Relaxed structures from a DFT study of these cases:
- HfCl4 adsorbed on a full inhibitor layer of aniline (bound by aniline → C6H6N* + ½ H2; 3.5 per nm²) on W(110), with half a layer of O in threefold hollows (2×1)
- the reaction HfCl4 → HfCl3* + Cl* at a full inhibitor layer of aniline (bound by aniline → C6H6N* + ½ H2; 3.5 per nm²) on W(110), with half a layer of O in threefold hollows (2×1)
- the reaction [C6H6N]* + HfCl4 → Cl* + [C6H6N]HfCl3 at a full inhibitor layer of aniline (bound by aniline → C6H6N* + ½ H2; 3.5 per nm²) on W(110), with half a layer of O in threefold hollows (2×1)
- HfCl4 adsorbed on a full inhibitor layer of aniline (bound by aniline → C6H6N* + ½ H2; 3.5 per nm²), less one molecule per cell, on W(110), with half a layer of O in threefold hollows (2×1)
- the reaction [C6H6N]* + HfCl4 → Cl* + [C6H6N]HfCl3* at a full inhibitor layer of aniline (bound by aniline → C6H6N* + ½ H2; 3.5 per nm²), less one molecule per cell, on W(110), with half a layer of O in threefold hollows (2×1)
- the reaction HfCl4 → HfCl3* + Cl* at a full inhibitor layer of aniline (bound by aniline → C6H6N* + ½ H2; 3.5 per nm²), less one molecule per cell, on W(110), with half a layer of O in threefold hollows (2×1)

They can include metastable forms and reference structures, such as a clean host or a free molecule. Learned potentials proposed many of the starting structures, and made any amorphous part.

A slab (C30Cl4H30HfN5O12W96), relaxed in r2SCAN+rVV10 with the first 48 atoms held:
178
Lattice="13.7798 0 0 -3.9889 12.308 0 0 0 27.5" pbc="T T F"
W 4.714 0.513 6
W 11.604 0.513 6
W 0.363 1.538 6
W 7.253 1.538 6
W 2.901 2.564 6
W 9.791 2.564 6
W 5.439 3.59 6
W 12.329 3.59 6
W 1.088 4.615 6
W 7.978 4.615 6
W 3.626 5.641 6
W 10.516 5.641 6
W -0.725 6.667 6
W 6.165 6.667 6
W 1.813 7.692 6
W 8.703 7.692 6
W -2.538 8.718 6
W 4.351 8.718 6
W 0 9.744 6
W 6.89 9.744 6
W 2.538 10.77 6
W 9.428 10.77 6
W -1.813 11.795 6
W 5.077 11.795 6
W 0 0 8.235
W 6.89 0 8.235
W 2.538 1.026 8.235
W 9.428 1.026 8.235
W 5.077 2.051 8.235
W 11.967 2.051 8.235
W 0.725 3.077 8.235
W 7.615 3.077 8.235
W 3.264 4.103 8.235
W 10.154 4.103 8.235
W -1.088 5.128 8.235
W 5.802 5.128 8.235
W 1.45 6.154 8.235
W 8.34 6.154 8.235
W 3.989 7.18 8.235
W 10.879 7.18 8.235
W -0.363 8.205 8.235
W 6.527 8.205 8.235
W 2.176 9.231 8.235
W 9.066 9.231 8.235
W -2.176 10.257 8.235
W 4.714 10.257 8.235
W 0.363 11.282 8.235
W 7.253 11.282 8.235
W 7.965 4.625 10.433
W -0.738 6.669 10.433
W -2.55 8.725 10.439
W 4.718 0.513 10.471
W 11.596 0.516 10.504
W 0.337 1.535 10.503
W 7.265 1.538 10.504
W 2.867 2.561 10.454
W 9.797 2.559 10.481
W 5.419 3.599 10.479
W 12.339 3.593 10.519
W 1.089 4.614 10.475
W 3.61 5.633 10.489
W 10.515 5.647 10.487
W 6.144 6.665 10.463
W 1.813 7.693 10.486
W 8.681 7.7 10.489
W 4.347 8.714 10.463
W -0.012 9.742 10.475
W 6.881 9.732 10.492
W 2.519 10.779 10.459
W 9.403 10.772 10.466
W -1.83 11.799 10.492
W 5.061 11.794 10.483
W 4.935 2.152 12.596
W 10.017 4.199 12.608
W 1.333 6.268 12.636
W -0.474 8.269 12.627
W 4.607 10.371 12.589
W 2.552 0.995 12.682
W 7.657 3.078 12.675
W 3.18 4.112 12.746
W -1.041 5.139 12.686
W 5.829 5.109 12.677
W 8.239 6.199 12.65
W 4.031 7.161 12.744
W 10.92 7.177 12.667
W 2.208 9.217 12.682
W 9.099 9.181 12.68
W -2.276 10.315 12.652
W 9.707 12.297 12.746
W 6.818 0.019 12.795
W 9.473 1.03 12.779
W 11.882 2.13 12.772
W 0.765 3.074 12.769
W 6.422 8.212 12.751
W 7.293 11.238 12.774
W 0.422 11.287 12.752
O 6.047 3.4 13.823
O 9.288 7.489 13.84
O 0.552 9.493 13.835
O 0.979 1.323 13.894
O 7.796 1.429 13.896
O -0.867 3.484 13.933
O 4.244 5.419 13.881
O 2.361 7.535 13.853
O 7.512 9.479 13.878
O 5.618 11.549 13.91
O -1.266 11.596 13.86
O 11.162 5.477 13.99
N 10.485 1.993 14.464
N 1.974 3.849 14.486
N 5.13 7.997 14.454
N 8.505 11.924 14.458
N 1.548 12.028 14.508
H 9.87 2.809 14.588
H 4.533 8.782 14.726
H 11.954 0.399 14.817
H 4.966 0.495 14.849
H 1.385 4.613 14.819
H 4.456 2.963 15.16
H 3.96 11.181 15.398
Cl -0.042 6.316 15.484
H 7.543 7.697 15.642
C 1.822 11.193 15.642
H -2.858 12.048 15.618
C 2.372 3.142 15.662
C 5.428 7.298 15.68
C 8.922 11.261 15.675
C 10.614 1.538 15.836
C 3.676 2.682 15.854
H 8.548 0.985 15.96
H 12.682 2.075 16.02
H 3.364 6.809 16.009
H 6.974 10.447 16.046
C 3.119 10.792 15.959
Cl 9.28 4.583 16.147
Hf 11.375 5.726 16.052
C 6.724 7.238 16.183
H -0.252 11.06 16.17
C -3.581 11.483 16.19
C 4.37 6.746 16.408
C 7.972 10.588 16.443
C 0.757 10.762 16.435
C 9.483 1.056 16.498
C 11.809 1.689 16.532
H 0.448 3.387 16.581
C 1.442 2.968 16.688
Cl 10.724 7.834 16.683
C 4.018 1.984 17.009
C 3.343 9.942 17.041
H 5.041 1.649 17.145
H 4.357 9.642 17.284
C 6.956 6.629 17.414
C 0.987 9.914 17.507
C -3.27 11.05 17.474
C 4.614 6.122 17.62
C 8.296 10.152 17.718
C 9.56 0.71 17.837
C 1.793 2.291 17.847
H 7.964 6.603 17.806
C 2.279 9.49 17.808
C 11.878 1.331 17.873
H -2.281 11.248 17.874
C 3.074 1.768 18.003
Cl 12.193 4.731 18.013
C 5.91 6.063 18.129
H 0.147 9.561 18.096
H 3.79 5.676 18.167
C 9.561 10.392 18.244
H 8.676 0.335 18.339
H 7.548 9.633 18.307
H 12.817 1.434 18.4
C 10.76 0.845 18.53
H 1.064 2.178 18.639
H 2.454 8.814 18.636
H 3.342 1.233 18.906
H 6.101 5.578 19.079
H 9.807 10.055 19.244
H 10.821 0.57 19.576

A slab (C30Cl4H30HfN5O12W96), relaxed in r2SCAN+rVV10 with the first 48 atoms held:
178
Lattice="13.7798 0 0 -3.9889 12.308 0 0 0 27.5" pbc="T T F"
W 4.714 0.513 6
W 11.604 0.513 6
W 0.363 1.538 6
W 7.253 1.538 6
W 2.901 2.564 6
W 9.791 2.564 6
W 5.439 3.59 6
W 12.329 3.59 6
W 1.088 4.615 6
W 7.978 4.615 6
W 3.626 5.641 6
W 10.516 5.641 6
W -0.725 6.667 6
W 6.165 6.667 6
W 1.813 7.692 6
W 8.703 7.692 6
W -2.538 8.718 6
W 4.351 8.718 6
W 0 9.744 6
W 6.89 9.744 6
W 2.538 10.77 6
W 9.428 10.77 6
W -1.813 11.795 6
W 5.077 11.795 6
W 0 0 8.235
W 6.89 0 8.235
W 2.538 1.026 8.235
W 9.428 1.026 8.235
W 5.077 2.051 8.235
W 11.967 2.051 8.235
W 0.725 3.077 8.235
W 7.615 3.077 8.235
W 3.264 4.103 8.235
W 10.154 4.103 8.235
W -1.088 5.128 8.235
W 5.802 5.128 8.235
W 1.45 6.154 8.235
W 8.34 6.154 8.235
W 3.989 7.18 8.235
W 10.879 7.18 8.235
W -0.363 8.205 8.235
W 6.527 8.205 8.235
W 2.176 9.231 8.235
W 9.066 9.231 8.235
W -2.176 10.257 8.235
W 4.714 10.257 8.235
W 0.363 11.282 8.235
W 7.253 11.282 8.235
W 7.969 4.631 10.438
W -0.735 6.668 10.434
W -2.548 8.728 10.44
W 4.714 0.511 10.473
W 11.593 0.517 10.501
W 0.336 1.539 10.503
W 7.264 1.533 10.496
W 2.868 2.559 10.454
W 9.796 2.564 10.478
W 5.418 3.598 10.472
W 12.327 3.595 10.52
W 1.089 4.612 10.471
W 3.618 5.632 10.483
W 10.511 5.647 10.502
W 6.152 6.669 10.469
W 1.817 7.692 10.484
W 8.685 7.706 10.49
W 4.348 8.714 10.464
W -0.011 9.739 10.477
W 6.882 9.732 10.493
W 2.517 10.774 10.462
W 9.401 10.78 10.458
W -1.83 11.799 10.491
W 5.06 11.79 10.481
W 4.924 2.15 12.595
W 7.633 3.046 12.633
W 10.024 4.185 12.642
W 1.338 6.265 12.627
W -0.468 8.268 12.636
W -2.276 10.323 12.647
W 4.6 10.366 12.59
W 2.548 0.992 12.683
W 3.174 4.115 12.744
W -1.018 5.144 12.692
W 5.814 5.102 12.662
W 8.225 6.179 12.699
W 4.031 7.169 12.747
W 10.925 7.185 12.666
W 2.202 9.211 12.69
W 9.101 9.192 12.668
W 9.699 12.304 12.743
W 6.811 0.007 12.789
W 9.465 1.021 12.765
W 11.875 2.148 12.754
W 0.77 3.071 12.77
W 6.432 8.209 12.758
W 7.287 11.239 12.767
W 0.417 11.279 12.76
O 6.055 3.392 13.804
O 9.325 7.554 13.845
O 0.971 1.318 13.894
O 7.798 1.412 13.888
O -0.861 3.475 13.916
O 4.245 5.43 13.874
O 2.338 7.511 13.864
O 0.548 9.485 13.854
O 7.514 9.491 13.879
O -1.269 11.599 13.867
O 5.615 11.552 13.906
O 11.227 5.508 14.014
N 10.453 2.047 14.44
H 9.731 2.771 14.521
N 1.98 3.839 14.497
N 5.129 8.017 14.459
N 1.549 12.029 14.508
N 8.473 11.967 14.456
H 4.539 8.807 14.731
H 11.921 0.449 14.798
H 4.994 0.512 14.858
H 1.383 4.58 14.868
Cl 8.709 4.88 15.056
H 4.559 3.646 15.279
H 3.979 11.234 15.392
C 2.507 3.108 15.623
C 1.843 11.201 15.644
H -2.876 11.921 15.61
C 5.451 7.335 15.69
H 7.539 7.843 15.657
C 8.847 11.305 15.683
C 10.631 1.678 15.829
H 12.632 2.388 15.893
C 3.88 3.058 15.871
Hf 11.016 5.721 16.048
H 3.412 6.757 16.022
C 3.149 10.83 15.96
H 8.609 0.994 16.05
H 6.848 10.63 16.051
C 6.747 7.34 16.197
H -0.226 11.029 16.177
C -3.641 11.423 16.191
H 0.585 2.506 16.33
C 4.42 6.737 16.42
C 0.789 10.748 16.439
C 11.836 1.94 16.472
C 1.647 2.46 16.506
Cl -0.472 5.446 16.49
C 7.85 10.705 16.454
C 9.555 1.158 16.551
Cl 10.768 7.941 16.552
C 4.384 2.316 16.935
C 3.394 9.986 17.041
H 5.456 2.295 17.101
H 4.415 9.705 17.28
C 7.012 6.729 17.42
C 1.04 9.905 17.511
C -3.361 10.963 17.473
C 2.149 1.744 17.584
C 4.695 6.121 17.631
C 8.142 10.246 17.729
C 3.521 1.646 17.792
C 11.985 1.651 17.822
H 8.022 6.744 17.813
C 2.342 9.51 17.81
C 9.711 0.877 17.899
H -2.354 11.065 17.863
Cl 10.205 4.651 17.966
C 5.995 6.11 18.133
H 0.21 9.534 18.102
H 3.893 5.641 18.179
C 9.424 10.383 18.248
H 1.461 1.24 18.252
H 12.926 1.867 18.313
H 7.36 9.783 18.32
H 8.874 0.467 18.454
C 10.925 1.115 18.537
H 3.91 1.067 18.621
H 2.533 8.838 18.638
H 6.211 5.625 19.077
H 9.65 10.023 19.245
H 11.039 0.891 19.591

A slab (C30H30N5O12W96), relaxed in r2SCAN+rVV10 with the first 48 atoms held:
173
Lattice="13.7798 0 0 -3.9889 12.308 0 0 0 27.5" pbc="T T F"
W 4.714 0.513 6
W 11.604 0.513 6
W 0.363 1.538 6
W 7.253 1.538 6
W 2.901 2.564 6
W 9.791 2.564 6
W 5.439 3.59 6
W 12.329 3.59 6
W 1.088 4.615 6
W 7.978 4.615 6
W 3.626 5.641 6
W 10.516 5.641 6
W -0.725 6.667 6
W 6.165 6.667 6
W 1.813 7.692 6
W 8.703 7.692 6
W -2.538 8.718 6
W 4.351 8.718 6
W 0 9.744 6
W 6.89 9.744 6
W 2.538 10.77 6
W 9.428 10.77 6
W -1.813 11.795 6
W 5.077 11.795 6
W 0 0 8.235
W 6.89 0 8.235
W 2.538 1.026 8.235
W 9.428 1.026 8.235
W 5.077 2.051 8.235
W 11.967 2.051 8.235
W 0.725 3.077 8.235
W 7.615 3.077 8.235
W 3.264 4.103 8.235
W 10.154 4.103 8.235
W -1.088 5.128 8.235
W 5.802 5.128 8.235
W 1.45 6.154 8.235
W 8.34 6.154 8.235
W 3.989 7.18 8.235
W 10.879 7.18 8.235
W -0.363 8.205 8.235
W 6.527 8.205 8.235
W 2.176 9.231 8.235
W 9.066 9.231 8.235
W -2.176 10.257 8.235
W 4.714 10.257 8.235
W 0.363 11.282 8.235
W 7.253 11.282 8.235
W -0.74 6.665 10.44
W -2.551 8.727 10.447
W 4.715 0.506 10.47
W 11.604 0.514 10.47
W 0.353 1.529 10.492
W 7.246 1.532 10.492
W 2.875 2.562 10.457
W 9.773 2.575 10.464
W 5.429 3.592 10.489
W 12.317 3.601 10.494
W 1.088 4.613 10.473
W 7.981 4.62 10.473
W 3.616 5.631 10.493
W 10.517 5.649 10.507
W 6.137 6.665 10.456
W 1.814 7.69 10.487
W 8.682 7.705 10.487
W 4.351 8.718 10.472
W -0.012 9.735 10.478
W 6.881 9.736 10.492
W 2.516 10.765 10.46
W 9.406 10.772 10.464
W -1.828 11.798 10.493
W 5.063 11.803 10.492
W 4.957 2.16 12.611
W 11.854 2.166 12.61
W 1.338 6.264 12.621
W 8.208 6.258 12.61
W -0.467 8.262 12.632
W -2.283 10.321 12.642
W 4.596 10.364 12.617
W 2.558 1.001 12.684
W 9.455 1.017 12.686
W -1.057 5.142 12.699
W 5.824 5.11 12.685
W 10.927 7.163 12.697
W 2.204 9.211 12.695
W 9.094 9.212 12.69
W 7.299 11.269 12.75
W 6.799 0.009 12.759
W 13.686 0.009 12.755
W 0.765 3.066 12.752
W 7.677 3.074 12.757
W 3.175 4.109 12.753
W 10.074 4.122 12.795
W 4.035 7.165 12.756
W 6.438 8.219 12.76
W 0.41 11.267 12.756
O 9.294 7.5 13.842
O 0.969 1.319 13.883
O 7.857 1.321 13.884
O -0.902 3.427 13.873
O 6 3.404 13.861
O 4.233 5.42 13.887
O 11.123 5.514 13.902
O 2.346 7.51 13.868
O 0.55 9.482 13.859
O 7.5 9.524 13.89
O -1.266 11.609 13.866
O 5.629 11.619 13.863
N 1.916 3.856 14.484
N 8.808 3.861 14.514
N 5.173 7.969 14.489
N 1.543 12.055 14.488
N 8.424 12.081 14.481
H 4.943 0.513 14.823
H 11.814 0.54 14.795
H 1.341 4.633 14.81
H 8.224 4.631 14.846
H 4.579 8.731 14.821
H 11.257 3.169 15.409
H 4.387 3.251 15.389
H 7.656 7.384 15.388
H -2.906 11.401 15.396
H 4.018 11.463 15.388
C 2.26 3.06 15.628
C 5.528 7.179 15.632
C 1.891 11.264 15.631
C 8.741 11.3 15.641
C 9.125 3.052 15.653
C 3.588 2.773 15.94
C 6.86 6.903 15.941
C 3.222 10.988 15.947
C 10.443 2.72 15.965
C 10.056 10.978 15.966
H 0.209 2.766 16.172
H 7.066 2.831 16.199
H 3.481 6.88 16.19
H -0.157 10.973 16.185
H 6.678 11.093 16.183
C 1.24 2.543 16.428
C 4.513 6.659 16.438
C 0.874 10.753 16.439
C 8.088 2.567 16.452
C 7.699 10.84 16.45
C 3.886 1.925 17.006
C 10.713 1.865 17.032
C 7.168 6.063 17.009
C 3.527 10.161 17.026
C 10.322 10.16 17.061
H 4.923 1.704 17.239
H 8.207 5.856 17.241
H 11.742 1.609 17.266
H -2.43 9.909 17.298
H 4.565 9.95 17.261
C 1.543 1.705 17.491
C 8.365 1.721 17.516
C 4.827 5.83 17.505
C 1.186 9.941 17.52
C 7.972 10.035 17.545
C 2.867 1.376 17.773
C 9.677 1.351 17.799
C 6.155 5.512 17.783
C 2.512 9.625 17.808
C 9.284 9.678 17.847
H 0.742 1.283 18.087
H 7.551 1.325 18.113
H 4.03 5.407 18.105
H 0.388 9.534 18.131
H 7.155 9.659 18.152
H 3.1 0.705 18.591
H 9.89 0.674 18.618
H 6.396 4.847 18.604
H 2.751 8.974 18.64
H 9.492 9.034 18.693

A slab (C30Cl4H30HfN5O12W96), relaxed in r2SCAN+rVV10 with the first 48 atoms held:
178
Lattice="13.7798 0 0 -3.9889 12.308 0 0 0 27.5" pbc="T T F"
W 4.714 0.513 6
W 11.604 0.513 6
W 0.363 1.538 6
W 7.253 1.538 6
W 2.901 2.564 6
W 9.791 2.564 6
W 5.439 3.59 6
W 12.329 3.59 6
W 1.088 4.615 6
W 7.978 4.615 6
W 3.626 5.641 6
W 10.516 5.641 6
W -0.725 6.667 6
W 6.165 6.667 6
W 1.813 7.692 6
W 8.703 7.692 6
W -2.538 8.718 6
W 4.351 8.718 6
W 0 9.744 6
W 6.89 9.744 6
W 2.538 10.77 6
W 9.428 10.77 6
W -1.813 11.795 6
W 5.077 11.795 6
W 0 0 8.235
W 6.89 0 8.235
W 2.538 1.026 8.235
W 9.428 1.026 8.235
W 5.077 2.051 8.235
W 11.967 2.051 8.235
W 0.725 3.077 8.235
W 7.615 3.077 8.235
W 3.264 4.103 8.235
W 10.154 4.103 8.235
W -1.088 5.128 8.235
W 5.802 5.128 8.235
W 1.45 6.154 8.235
W 8.34 6.154 8.235
W 3.989 7.18 8.235
W 10.879 7.18 8.235
W -0.363 8.205 8.235
W 6.527 8.205 8.235
W 2.176 9.231 8.235
W 9.066 9.231 8.235
W -2.176 10.257 8.235
W 4.714 10.257 8.235
W 0.363 11.282 8.235
W 7.253 11.282 8.235
W -2.553 8.733 10.431
W 2.515 10.776 10.445
W 4.71 0.508 10.464
W 11.603 0.511 10.469
W 0.352 1.528 10.497
W 7.25 1.534 10.487
W 2.873 2.562 10.454
W 9.775 2.572 10.465
W 5.429 3.594 10.486
W 12.314 3.595 10.501
W 1.083 4.614 10.49
W 7.984 4.621 10.48
W 3.606 5.633 10.486
W 10.523 5.635 10.492
W -0.735 6.659 10.455
W 6.145 6.663 10.457
W 1.817 7.697 10.477
W 8.681 7.702 10.49
W 4.359 8.72 10.466
W -0.016 9.736 10.477
W 6.882 9.727 10.492
W 9.404 10.77 10.471
W -1.83 11.797 10.498
W 5.066 11.801 10.486
W 4.958 2.15 12.602
W 11.856 2.167 12.608
W 8.211 6.256 12.611
W 10.904 7.174 12.623
W -0.494 8.285 12.631
W 4.595 10.37 12.602
W 6.796 0.016 12.741
W 2.558 0.994 12.682
W 9.461 1.014 12.68
W 5.832 5.113 12.683
W 1.37 6.259 12.661
W 4.037 7.179 12.715
W 2.195 9.224 12.66
W 9.083 9.201 12.694
W -2.288 10.317 12.668
W 0.408 11.274 12.749
W 13.68 0.013 12.762
W 0.767 3.052 12.768
W 7.684 3.069 12.754
W 3.184 4.092 12.753
W 10.063 4.13 12.803
W -1.07 5.162 12.765
W 6.456 8.207 12.787
W 7.294 11.25 12.751
O 6.003 3.396 13.849
O 2.419 7.578 13.839
O 0.565 9.505 13.843
O 0.972 1.308 13.888
O 7.856 1.312 13.871
O -0.904 3.388 13.893
O 4.227 5.424 13.863
O 7.514 9.529 13.913
O -1.28 11.605 13.868
O 5.623 11.615 13.851
O 11.073 5.539 14.011
O 9.401 7.459 14.006
N 8.378 12.132 14.448
N 1.984 3.763 14.486
N 8.811 3.797 14.536
N 5.113 7.999 14.471
N 1.533 12.096 14.461
H 11.762 0.615 14.69
H 4.554 8.818 14.723
H 4.919 0.554 14.772
H 1.448 4.552 14.842
Cl 0.105 6.196 14.812
H 8.187 4.53 14.87
H 4.436 2.953 15.313
H 11.23 2.952 15.392
H 7.125 6.484 15.386
H 4.022 11.592 15.409
C 5.131 7.18 15.643
C 1.895 11.37 15.647
C 9.098 2.947 15.656
C 2.315 3.003 15.651
Hf 10.739 6.894 15.657
C 8.676 11.504 15.713
H -3.021 12.026 15.712
C 3.621 2.608 15.937
C 10.398 2.542 15.95
C 6.216 6.38 15.965
H 6.637 10.906 16
C 3.227 11.158 16
Cl -1.766 8.785 16.11
H 7.032 2.812 16.209
H 3.132 7.752 16.192
H -0.154 11.078 16.193
H 0.283 3.033 16.336
C 9.949 11.568 16.265
C 3.985 7.134 16.444
C 7.624 10.945 16.445
C 8.045 2.517 16.465
C 0.877 10.906 16.48
C 1.295 2.71 16.559
C 10.639 1.709 17.04
C 3.893 1.879 17.093
Cl 11.715 5.297 17.091
C 6.155 5.515 17.053
Cl 8.975 7.263 17.12
C 3.532 10.459 17.165
H 11.657 1.42 17.276
H 4.913 1.581 17.309
H 7.026 4.926 17.315
H 4.571 10.303 17.434
C 8.292 1.69 17.549
C 3.922 6.261 17.518
C 1.189 10.215 17.641
C 10.163 11.087 17.554
C 1.576 2.003 17.717
C 7.849 10.465 17.723
C 9.59 1.273 17.835
C 5.004 5.437 17.821
C 2.873 1.567 17.981
C 2.518 9.981 17.985
H -2.623 11.148 17.982
H 3.018 6.217 18.115
H 7.466 1.346 18.161
H 0.389 9.841 18.27
H 7.034 10.018 18.282
C 9.121 10.539 18.286
H 0.775 1.776 18.41
H 9.781 0.619 18.677
H 4.951 4.753 18.66
H 3.088 1.003 18.881
H 2.761 9.43 18.885
H 9.297 10.155 19.284

A slab (C30Cl4H30HfN5O12W96), relaxed in r2SCAN+rVV10 with the first 48 atoms held:
178
Lattice="13.7798 0 0 -3.9889 12.308 0 0 0 27.5" pbc="T T F"
W 4.714 0.513 6
W 11.604 0.513 6
W 0.363 1.538 6
W 7.253 1.538 6
W 2.901 2.564 6
W 9.791 2.564 6
W 5.439 3.59 6
W 12.329 3.59 6
W 1.088 4.615 6
W 7.978 4.615 6
W 3.626 5.641 6
W 10.516 5.641 6
W -0.725 6.667 6
W 6.165 6.667 6
W 1.813 7.692 6
W 8.703 7.692 6
W -2.538 8.718 6
W 4.351 8.718 6
W 0 9.744 6
W 6.89 9.744 6
W 2.538 10.77 6
W 9.428 10.77 6
W -1.813 11.795 6
W 5.077 11.795 6
W 0 0 8.235
W 6.89 0 8.235
W 2.538 1.026 8.235
W 9.428 1.026 8.235
W 5.077 2.051 8.235
W 11.967 2.051 8.235
W 0.725 3.077 8.235
W 7.615 3.077 8.235
W 3.264 4.103 8.235
W 10.154 4.103 8.235
W -1.088 5.128 8.235
W 5.802 5.128 8.235
W 1.45 6.154 8.235
W 8.34 6.154 8.235
W 3.989 7.18 8.235
W 10.879 7.18 8.235
W -0.363 8.205 8.235
W 6.527 8.205 8.235
W 2.176 9.231 8.235
W 9.066 9.231 8.235
W -2.176 10.257 8.235
W 4.714 10.257 8.235
W 0.363 11.282 8.235
W 7.253 11.282 8.235
W 2.865 2.564 10.448
W 9.776 2.57 10.446
W -0.741 6.668 10.441
W 4.71 0.51 10.466
W 11.606 0.521 10.484
W 0.346 1.537 10.503
W 7.251 1.535 10.49
W 5.417 3.596 10.475
W 12.323 3.595 10.502
W 1.091 4.614 10.472
W 7.969 4.63 10.458
W 3.614 5.631 10.482
W 10.505 5.645 10.488
W 6.144 6.666 10.464
W 1.808 7.697 10.482
W 8.684 7.706 10.495
W -2.547 8.729 10.474
W 4.354 8.723 10.465
W -0.021 9.741 10.497
W 6.879 9.734 10.49
W 2.52 10.777 10.455
W 9.405 10.773 10.461
W -1.833 11.801 10.496
W 5.068 11.806 10.491
W 4.931 2.151 12.596
W 1.337 6.274 12.637
W 4.599 10.383 12.613
W 2.539 0.993 12.668
W 9.451 1.036 12.687
W 11.823 2.205 12.653
W 7.625 3.043 12.682
W 10.073 4.137 12.663
W 5.779 5.107 12.665
W -1.024 5.153 12.656
W 8.177 6.217 12.685
W 4.02 7.168 12.737
W 10.874 7.154 12.722
W -0.42 8.219 12.674
W 2.217 9.228 12.668
W 9.043 9.198 12.672
W -2.332 10.336 12.689
W 0.416 11.284 12.75
W 6.8 0.021 12.775
W 0.767 3.08 12.8
W 3.164 4.09 12.754
W 6.42 8.198 12.762
W 7.284 11.269 12.754
W 9.695 12.292 12.758
O 5.988 3.383 13.811
O 0.635 9.519 13.837
O 0.947 1.304 13.87
O 7.875 1.388 13.908
O 4.211 5.427 13.878
O 2.35 7.519 13.865
O 9.247 7.531 13.858
O 7.472 9.523 13.883
O 5.618 11.638 13.869
O -1.243 11.651 13.868
O -0.896 3.452 14.006
O 11.213 5.448 13.99
N 1.997 3.748 14.511
N 5.117 8.009 14.46
N 1.549 12.064 14.493
N 8.409 12.089 14.468
Cl -1.88 8.554 14.632
Cl 8.606 4.496 14.657
H 4.521 8.793 14.739
H 4.972 0.534 14.842
H 11.846 0.582 14.79
H 1.486 4.522 14.937
H 4.014 11.444 15.403
H 4.506 3.698 15.45
H -2.921 11.532 15.469
H 10.104 2.328 15.58
C 2.504 2.936 15.598
H 7.532 7.421 15.553
C 1.885 11.256 15.632
C 8.728 11.321 15.646
Hf 11.724 4.36 15.671
C 5.387 7.273 15.666
C 3.852 3.002 15.952
C 3.211 10.973 15.956
C 10.045 11.083 16.024
H 0.601 2.066 16.087
H 3.295 7.029 16.078
C 6.685 7.018 16.096
H 6.662 11.011 16.118
N 10.891 2.563 16.182
H -0.169 10.962 16.16
C 1.651 2.117 16.341
C 4.302 6.823 16.424
C 0.858 10.733 16.42
C 7.684 10.814 16.421
Cl -0.029 4.906 16.754
H 8.838 1.087 16.959
C 4.351 2.218 16.99
C 3.504 10.13 17.027
Cl 10.549 5.857 17.088
C 10.313 10.303 17.147
H 5.404 2.284 17.242
C 6.894 6.283 17.262
H 4.539 9.912 17.268
C 2.148 1.354 17.388
C 10.829 1.803 17.354
H -2.437 10.113 17.429
C 1.157 9.899 17.486
C 7.958 10.047 17.541
C 4.518 6.098 17.585
H 7.909 6.088 17.586
C 9.677 1.062 17.65
C 3.502 1.383 17.704
C 2.479 9.581 17.786
H 1.468 0.718 17.945
C 9.276 9.774 17.901
H 12.812 2.32 18.021
C 5.817 5.816 18.002
H 0.352 9.475 18.076
H 7.141 9.646 18.128
C 11.908 1.763 18.244
H 3.669 5.735 18.153
H 3.89 0.769 18.508
H 2.709 8.911 18.605
C 9.606 0.31 18.812
H 9.488 9.156 18.764
H 5.986 5.239 18.903
H 4.715 12.053 19.023
C 11.825 1.008 19.405
C 10.678 0.278 19.698
H 12.669 0.986 20.084
H 6.633 11.995 20.604
